Relaxed structures from a DFT study of Be on Al's site at the Al core of the 30° Shockley partial in AlSb (F-43m)

They can include metastable forms and reference structures, such as a clean host or a free molecule. Learned potentials proposed many of the starting structures, and made any amorphous part.

The defect in the perfect supercell (Al287BeSb288, charge +1), relaxed in r2SCAN:
576
Lattice="22.7057 -21.4071 0 22.7057 21.4071 0 0 0 17.4789" pbc="T T T"
Sb 22.705 -18.731 0
Al 25.227 -17.839 0.001
Sb 17.66 -15.165 0
Sb 25.229 -15.162 0.001
Al 20.183 -14.273 0.001
Al 27.751 -14.269 0.001
Sb 12.614 -11.597 0
Sb 20.183 -11.595 0.001
Sb 27.754 -11.593 0.001
Al 15.137 -10.705 0.001
Al 22.706 -10.703 0.002
Sb 15.137 -8.026 0.001
Sb 22.708 -8.026 0.002
Al 10.088 -7.137 0.001
Al 17.66 -7.135 0.002
Al 25.233 -7.137 0.002
Sb 10.09 -4.459 0
Sb 17.66 -4.456 0.001
Sb 25.232 -4.46 0.001
Al 5.042 -3.568 0
Al 12.612 -3.567 0.001
Al 20.183 -3.565 0.002
Al 27.757 -3.573 0
Sb 5.044 -0.891 0
Sb 12.613 -0.888 0
Sb 20.182 -0.887 0.001
Sb 27.754 -0.895 0.001
Sb 42.886 -0.895 -0.002
Al 7.566 0.002 0.001
Al 15.135 0.005 0.001
Al 22.706 0.002 0.002
Al 30.279 -0.009 0
Sb 7.568 2.679 0
Sb 15.135 2.684 0.001
Sb 22.705 2.679 0.001
Sb 30.276 2.671 0.001
Sb 37.844 2.669 -0.001
Al 10.089 3.574 0.001
Al 17.657 3.578 0.001
Al 25.228 3.568 0.002
Al 32.799 3.558 0.001
Al 40.365 3.562 0
Sb 25.227 6.245 0.001
Sb 32.798 6.238 0.001
Sb 10.092 6.252 0
Sb 17.655 6.257 -0.001
Al 20.178 7.144 0.001
Al 27.75 7.134 0.001
Al 35.32 7.13 0.001
Al 12.611 7.153 0
Sb 20.176 9.82 -0.002
Sb 27.749 9.811 0
Al 22.698 10.707 0
Al 30.272 10.7 0.001
Sb 30.272 13.378 0
Al 25.221 14.271 0
Sb 25.226 16.948 -0.001
Al 22.701 21.405 -0.001
Al 36.604 -7.157 2.128
Al 21.444 -17.84 2.185
Sb 21.445 -15.162 2.185
Sb 29.012 -15.162 2.186
Al 16.399 -14.275 2.186
Al 23.968 -14.271 2.186
Sb 16.399 -11.596 2.185
Sb 23.969 -11.594 2.186
Sb 31.538 -11.591 2.184
Al 18.922 -10.704 2.186
Al 26.492 -10.703 2.186
Al 34.062 -10.696 2.179
Sb 11.351 -8.028 2.185
Sb 18.922 -8.025 2.186
Sb 26.501 -8.027 2.184
Sb 34.067 -8.02 2.176
Al 13.874 -7.136 2.186
Al 21.447 -7.134 2.187
Al 29.029 -7.141 2.177
Sb 6.305 -4.46 2.184
Sb 13.875 -4.457 2.185
Sb 21.445 -4.456 2.186
Sb 29.02 -4.463 2.184
Sb 36.58 -4.47 2.175
Al 8.827 -3.568 2.185
Al 16.398 -3.565 2.186
Al 23.97 -3.568 2.187
Al 31.547 -3.581 2.177
Al 39.099 -3.58 2.176
Sb 1.259 -0.892 2.184
Sb 8.828 -0.89 2.185
Sb 16.397 -0.886 2.185
Sb 23.968 -0.891 2.186
Sb 31.541 -0.901 2.183
Sb 39.105 -0.898 2.182
Al 3.781 0 2.185
Al 11.35 0.003 2.186
Al 18.92 0.006 2.186
Al 26.492 -0.002 2.186
Al 34.068 -0.022 2.175
Al 41.624 -0.005 2.183
Sb 3.783 2.676 2.185
Sb 11.351 2.681 2.185
Sb 18.919 2.684 2.185
Sb 26.49 2.675 2.186
Sb 34.063 2.661 2.182
Sb 41.627 2.675 2.184
Al 6.305 3.569 2.186
Al 13.872 3.576 2.186
Al 21.443 3.572 2.186
Al 29.014 3.563 2.186
Al 36.582 3.559 2.184
Sb 21.441 6.249 2.185
Sb 29.012 6.241 2.186
Sb 36.582 6.239 2.185
Sb 13.872 6.255 2.183
Al 8.828 7.14 2.186
Al 23.964 7.138 2.186
Al 31.535 7.13 2.186
Al 16.391 7.158 2.18
Sb 16.385 9.837 2.169
Sb 23.963 9.814 2.184
Sb 31.535 9.809 2.185
Al 18.91 10.712 2.184
Al 26.486 10.703 2.186
Al 34.057 10.7 2.186
Sb 18.898 13.388 2.168
Sb 26.485 13.38 2.184
Al 21.424 14.271 2.179
Al 29.008 14.27 2.186
Sb 21.439 16.948 2.182
Al 23.961 17.838 2.184
Sb 22.705 -18.731 4.37
Al 25.227 -17.839 4.37
Sb 17.661 -15.163 4.37
Sb 25.228 -15.162 4.371
Al 20.183 -14.271 4.371
Al 27.751 -14.271 4.371
Sb 12.614 -11.598 4.37
Sb 20.184 -11.594 4.371
Sb 27.753 -11.595 4.371
Al 15.137 -10.705 4.371
Al 22.707 -10.702 4.371
Al 30.276 -10.704 4.37
Sb 15.137 -8.026 4.37
Sb 22.71 -8.025 4.37
Sb 30.28 -8.028 4.37
Al 10.088 -7.138 4.371
Al 17.661 -7.134 4.372
Al 25.236 -7.137 4.369
Al 32.807 -7.143 4.363
Sb 10.09 -4.459 4.37
Sb 17.66 -4.456 4.371
Sb 25.232 -4.46 4.37
Sb 32.802 -4.464 4.369
Sb 40.363 -4.46 4.366
Al 5.041 -3.569 4.37
Al 12.612 -3.567 4.37
Al 20.183 -3.564 4.372
Al 27.757 -3.573 4.37
Al 35.328 -3.582 4.362
Sb 5.043 -0.892 4.369
Sb 12.613 -0.888 4.37
Sb 20.182 -0.886 4.371
Sb 27.755 -0.895 4.37
Sb 35.324 -0.901 4.368
Sb 42.888 -0.892 4.369
Al -0.002 -0.001 4.37
Al 7.565 0 4.37
Al 15.134 0.005 4.371
Al 22.706 0.002 4.372
Al 30.279 -0.008 4.369
Al 37.845 -0.008 4.368
Sb 7.567 2.677 4.37
Sb 15.134 2.684 4.37
Sb 22.704 2.679 4.371
Sb 30.277 2.67 4.37
Sb 37.845 2.672 4.37
Al 10.088 3.571 4.371
Al 17.655 3.579 4.369
Al 25.228 3.568 4.372
Al 32.801 3.556 4.368
Al 40.366 3.565 4.37
Sb 10.09 6.248 4.37
Sb 25.226 6.245 4.371
Sb 32.799 6.236 4.369
Sb 17.653 6.258 4.366
Al 12.611 7.142 4.371
Al 20.178 7.142 4.37
Al 27.75 7.134 4.371
Al 35.32 7.13 4.37
Sb 12.613 9.819 4.368
Sb 20.177 9.819 4.367
Sb 27.749 9.811 4.37
Al 15.136 10.711 4.367
Al 22.699 10.707 4.37
Al 30.272 10.7 4.371
Sb 15.13 13.387 4.354
Sb 22.694 13.383 4.364
Sb 30.271 13.378 4.37
Al 17.653 14.267 4.366
Al 25.219 14.271 4.368
Sb 25.225 16.948 4.368
Al 20.178 17.837 4.368
Al 21.444 -17.839 6.555
Sb 21.445 -15.162 6.555
Sb 29.012 -15.162 6.556
Al 16.399 -14.273 6.556
Al 23.967 -14.271 6.556
Sb 16.399 -11.595 6.555
Sb 23.968 -11.594 6.556
Sb 31.536 -11.593 6.556
Al 18.922 -10.703 6.556
Al 26.492 -10.704 6.557
Sb 11.352 -8.028 6.555
Sb 18.924 -8.024 6.555
Sb 26.494 -8.027 6.556
Sb 34.061 -8.026 6.556
Al 13.874 -7.136 6.556
Al 21.449 -7.134 6.557
Al 29.019 -7.139 6.557
Al 36.586 -7.141 6.556
Sb 6.304 -4.461 6.554
Sb 13.875 -4.457 6.555
Sb 21.446 -4.456 6.556
Sb 29.017 -4.462 6.556
Sb 36.583 -4.462 6.555
Al 8.826 -3.569 6.555
Al 16.397 -3.564 6.556
Al 23.971 -3.568 6.557
Al 31.542 -3.576 6.556
Al 39.105 -3.574 6.555
Sb 1.26 -0.891 6.554
Sb 8.828 -0.891 6.555
Sb 16.397 -0.886 6.555
Sb 23.969 -0.891 6.556
Sb 31.54 -0.897 6.555
Sb 39.105 -0.894 6.554
Al 3.782 0 6.555
Al 11.349 0.002 6.556
Al 18.919 0.008 6.556
Al 26.494 -0.003 6.557
Al 34.063 -0.011 6.555
Al 41.627 -0.003 6.555
Sb 3.783 2.676 6.555
Sb 11.35 2.68 6.556
Sb 18.917 2.687 6.556
Sb 26.491 2.674 6.555
Sb 34.062 2.669 6.555
Sb 41.628 2.676 6.555
Al 6.305 3.569 6.556
Al 13.872 3.574 6.556
Al 21.442 3.573 6.556
Al 29.015 3.562 6.556
Al 36.583 3.562 6.555
Sb 21.44 6.25 6.555
Sb 29.013 6.24 6.555
Sb 36.583 6.241 6.555
Sb 13.873 6.251 6.556
Al 8.828 7.138 6.556
Al 16.394 7.144 6.557
Al 23.963 7.139 6.556
Al 31.537 7.128 6.556
Sb 16.394 9.821 6.556
Sb 23.962 9.815 6.555
Sb 31.536 9.807 6.555
Al 11.354 10.704 6.557
Al 18.917 10.708 6.556
Al 26.485 10.703 6.555
Al 34.057 10.7 6.555
Sb 18.915 13.384 6.555
Sb 26.482 13.38 6.554
Al 21.437 14.272 6.555
Al 29.006 14.269 6.555
Sb 21.441 16.949 6.554
Al 23.963 17.839 6.554
Sb 22.705 -18.73 8.74
Al 25.227 -17.839 8.74
Sb 17.661 -15.163 8.74
Sb 25.228 -15.162 8.741
Al 20.184 -14.271 8.741
Al 27.751 -14.27 8.742
Sb 12.614 -11.597 8.74
Sb 20.184 -11.593 8.74
Sb 27.753 -11.594 8.742
Al 15.137 -10.705 8.741
Al 22.708 -10.702 8.742
Al 30.277 -10.704 8.744
Sb 15.137 -8.026 8.74
Sb 22.711 -8.025 8.742
Sb 30.281 -8.027 8.743
Al 10.088 -7.137 8.74
Al 17.661 -7.134 8.741
Al 25.236 -7.137 8.745
Al 32.807 -7.142 8.75
Sb 10.09 -4.459 8.739
Sb 17.66 -4.455 8.74
Sb 25.232 -4.46 8.741
Sb 32.802 -4.463 8.742
Sb 40.363 -4.46 8.742
Al 5.042 -3.569 8.74
Al 12.612 -3.566 8.74
Al 20.184 -3.564 8.741
Al 27.758 -3.573 8.744
Al 35.327 -3.581 8.748
Sb 5.044 -0.892 8.74
Sb 12.613 -0.888 8.74
Sb 20.182 -0.886 8.74
Sb 27.755 -0.895 8.741
Sb 35.324 -0.9 8.741
Sb 42.888 -0.892 8.74
Al -0.002 0 8.74
Al 7.565 0.001 8.74
Al 15.134 0.005 8.741
Al 22.707 0.002 8.741
Al 30.28 -0.008 8.743
Al 37.845 -0.007 8.742
Sb 7.567 2.678 8.74
Sb 15.134 2.684 8.741
Sb 22.705 2.679 8.74
Sb 30.277 2.671 8.741
Sb 37.845 2.673 8.74
Al 10.088 3.571 8.741
Al 17.656 3.58 8.743
Al 25.229 3.568 8.741
Al 32.801 3.556 8.743
Al 40.366 3.565 8.74
Sb 10.09 6.248 8.742
Sb 25.227 6.245 8.74
Sb 32.799 6.236 8.741
Sb 17.653 6.259 8.746
Al 12.611 7.143 8.742
Al 20.178 7.143 8.742
Al 27.75 7.134 8.74
Al 35.32 7.13 8.741
Sb 12.613 9.819 8.744
Sb 20.177 9.819 8.743
Sb 27.749 9.811 8.739
Al 15.136 10.712 8.746
Al 22.699 10.707 8.741
Al 30.272 10.7 8.74
Sb 22.695 13.383 8.744
Sb 30.271 13.378 8.739
Al 17.653 14.268 8.745
Al 25.219 14.271 8.741
Sb 25.225 16.948 8.739
Al 20.178 17.837 8.741
Sb 15.13 13.388 8.757
Al 21.444 -17.84 10.925
Sb 21.445 -15.162 10.925
Sb 29.012 -15.161 10.926
Al 16.399 -14.274 10.926
Al 23.968 -14.27 10.926
Sb 16.399 -11.595 10.925
Sb 23.969 -11.593 10.926
Sb 31.538 -11.59 10.929
Al 18.922 -10.703 10.926
Al 26.493 -10.703 10.928
Al 34.062 -10.695 10.935
Sb 11.352 -8.028 10.924
Sb 18.923 -8.025 10.925
Sb 26.501 -8.026 10.929
Sb 34.067 -8.019 10.936
Al 13.874 -7.136 10.925
Al 21.447 -7.134 10.926
Al 29.03 -7.14 10.937
Sb 6.305 -4.46 10.924
Sb 13.875 -4.457 10.925
Sb 21.445 -4.456 10.925
Sb 29.02 -4.463 10.928
Sb 36.58 -4.469 10.934
Al 8.827 -3.568 10.925
Al 16.398 -3.565 10.926
Al 23.97 -3.568 10.927
Al 31.547 -3.58 10.935
Al 39.099 -3.579 10.934
Sb 1.259 -0.892 10.925
Sb 8.829 -0.89 10.925
Sb 16.398 -0.886 10.925
Sb 23.968 -0.89 10.925
Sb 31.541 -0.9 10.927
Sb 39.105 -0.897 10.926
Al 3.781 0 10.925
Al 11.35 0.004 10.925
Al 18.92 0.006 10.926
Al 26.493 -0.002 10.927
Al 34.068 -0.021 10.935
Al 41.625 -0.004 10.926
Sb 3.783 2.677 10.925
Sb 11.351 2.682 10.926
Sb 18.919 2.684 10.926
Sb 26.49 2.675 10.925
Sb 34.063 2.662 10.928
Sb 41.628 2.675 10.925
Al 6.305 3.57 10.926
Al 13.872 3.577 10.927
Al 21.443 3.573 10.926
Al 29.014 3.563 10.926
Al 36.582 3.56 10.926
Sb 21.441 6.249 10.926
Sb 29.013 6.241 10.925
Sb 36.582 6.24 10.925
Sb 13.872 6.256 10.929
Al 8.828 7.141 10.927
Al 23.965 7.138 10.926
Al 31.536 7.13 10.925
Al 16.39 7.159 10.933
Sb 16.385 9.838 10.943
Sb 23.963 9.815 10.925
Sb 31.535 9.809 10.924
Al 18.91 10.713 10.928
Al 26.486 10.703 10.925
Al 34.057 10.701 10.925
Sb 18.898 13.388 10.941
Sb 26.486 13.38 10.924
Al 21.424 14.272 10.931
Al 29.009 14.27 10.924
Sb 21.44 16.949 10.926
Al 23.962 17.838 10.925
Al 36.604 -7.155 10.985
Sb 22.705 -18.731 13.11
Al 25.227 -17.839 13.11
Sb 17.66 -15.165 13.11
Sb 25.229 -15.162 13.111
Al 20.183 -14.273 13.11
Al 27.752 -14.269 13.112
Sb 12.614 -11.597 13.11
Sb 20.183 -11.594 13.11
Sb 27.755 -11.593 13.112
Al 15.137 -10.705 13.11
Al 22.707 -10.703 13.111
Al 30.278 -10.699 13.117
Sb 15.137 -8.026 13.11
Sb 22.709 -8.025 13.11
Sb 30.301 -8.024 13.119
Al 10.089 -7.137 13.11
Al 17.66 -7.135 13.111
Al 25.234 -7.137 13.112
Sb 10.09 -4.459 13.109
Sb 17.66 -4.456 13.11
Sb 25.232 -4.46 13.111
Sb 32.812 -4.472 13.113
Sb 40.359 -4.466 13.117
Al 5.042 -3.568 13.109
Al 12.612 -3.566 13.11
Al 20.184 -3.565 13.111
Al 27.757 -3.573 13.113
Sb 5.044 -0.891 13.109
Sb 12.613 -0.887 13.11
Sb 20.182 -0.887 13.11
Sb 27.754 -0.895 13.111
Sb 35.328 -0.922 13.118
Sb 42.887 -0.894 13.11
Al 7.566 0.002 13.11
Al 15.135 0.005 13.111
Al 22.707 0.002 13.111
Al 30.279 -0.008 13.113
Al 37.841 -0.013 13.115
Sb 7.568 2.68 13.11
Sb 15.135 2.684 13.11
Sb 22.705 2.679 13.11
Sb 30.276 2.671 13.11
Sb 37.844 2.669 13.11
Al 10.089 3.575 13.111
Al 17.657 3.578 13.111
Al 25.229 3.568 13.111
Al 32.8 3.558 13.111
Al 40.365 3.562 13.111
Sb 25.227 6.245 13.11
Sb 32.798 6.238 13.11
Sb 10.092 6.253 13.112
Sb 17.655 6.257 13.112
Al 20.178 7.145 13.111
Al 27.75 7.134 13.11
Al 35.32 7.131 13.11
Al 12.611 7.154 13.113
Sb 12.618 9.83 13.12
Sb 20.176 9.821 13.111
Sb 27.749 9.811 13.109
Al 22.698 10.707 13.11
Al 30.272 10.701 13.11
Al 15.125 10.776 13.124
Sb 22.698 13.383 13.11
Sb 30.272 13.379 13.109
Al 17.59 14.257 13.122
Al 25.221 14.272 13.109
Sb 25.226 16.948 13.109
Al 20.17 17.834 13.111
Al 22.702 21.406 13.11
Al 32.843 -7.157 13.162
Al 35.351 -3.614 13.16
Sb 15.052 13.447 13.253
Al 21.44 -17.844 15.295
Sb 21.443 -15.165 15.295
Sb 29.018 -15.155 15.295
Al 16.399 -14.275 15.295
Al 23.966 -14.273 15.296
Sb 16.399 -11.595 15.295
Sb 23.967 -11.595 15.295
Sb 31.554 -11.576 15.296
Al 18.922 -10.704 15.295
Al 26.491 -10.704 15.296
Al 34.068 -10.635 15.297
Sb 11.352 -8.028 15.294
Sb 18.922 -8.025 15.295
Sb 26.495 -8.028 15.296
Sb 34.227 -7.965 15.295
Al 13.874 -7.136 15.295
Al 21.447 -7.135 15.296
Al 29.023 -7.143 15.296
Be 36.578 -7.145 15.298
Sb 36.585 -4.638 15.294
Sb 6.305 -4.46 15.294
Sb 13.875 -4.457 15.294
Sb 21.445 -4.457 15.295
Sb 29.02 -4.464 15.296
Al 8.827 -3.568 15.294
Al 16.398 -3.565 15.295
Al 23.97 -3.568 15.296
Al 31.55 -3.583 15.296
Al 39.046 -3.609 15.294
Sb 1.261 -0.891 15.293
Sb 8.829 -0.89 15.294
Sb 16.398 -0.886 15.295
Sb 23.968 -0.891 15.295
Sb 31.541 -0.901 15.295
Sb 39.096 -0.918 15.294
Al 3.783 0.002 15.294
Al 11.35 0.003 15.295
Al 18.921 0.006 15.296
Al 26.492 -0.003 15.296
Al 34.067 -0.016 15.295
Al 41.615 -0.015 15.294
Sb 3.785 2.679 15.294
Sb 11.351 2.682 15.295
Sb 18.919 2.684 15.295
Sb 26.49 2.675 15.295
Sb 34.061 2.666 15.294
Sb 41.624 2.667 15.294
Al 6.307 3.574 15.295
Al 13.872 3.577 15.296
Al 21.443 3.573 15.296
Al 29.014 3.563 15.295
Al 36.582 3.56 15.295
Sb 21.441 6.25 15.295
Sb 29.012 6.241 15.295
Sb 36.582 6.241 15.294
Sb 13.873 6.256 15.295
Al 23.964 7.138 15.295
Al 31.535 7.13 15.295
Al 8.834 7.153 15.296
Al 16.392 7.157 15.296
Sb 16.384 9.833 15.295
Sb 23.963 9.815 15.294
Sb 31.535 9.809 15.294
Al 18.907 10.717 15.295
Al 26.486 10.704 15.295
Al 34.057 10.7 15.295
Sb 18.905 13.392 15.293
Sb 26.485 13.38 15.293
Al 21.427 14.271 15.294
Al 29.008 14.27 15.294
Sb 21.441 16.949 15.293
Al 23.962 17.839 15.294
Sb 15.053 13.446 17.336
Al 32.842 -7.158 17.43
Al 35.352 -3.615 17.43
Al 30.278 -10.7 17.476
Sb 30.301 -8.025 17.472
Sb 32.812 -4.472 17.477
Sb 40.359 -4.466 17.469
Sb 35.328 -0.923 17.47
Al 37.841 -0.014 17.474
Sb 12.618 9.829 17.471
Al 15.125 10.775 17.47
Sb 22.698 13.383 17.477
Al 17.591 14.256 17.467
Al 20.17 17.833 17.477
